Calculated properties

* ordered WS₁.₅Se₀.₅ (P1, No. 1), phosphorus substituting for sulfur (P(S)) (site 2 of 3), 1 in 18: rVV10 substitutional energy 1.71 eV
* ordered In₀.₆₂₅Ga₀.₃₇₅Te₀.₅Se₀.₅ (P3m1, No. 156), phosphorus substituting for selenium (P(Se)) (site 2 of 4), 1 in 12: r²SCAN+D3(BJ)-ATM (remark: doubtful: it includes the strain energy of another functional's geometry) substitutional energy 1.44 eV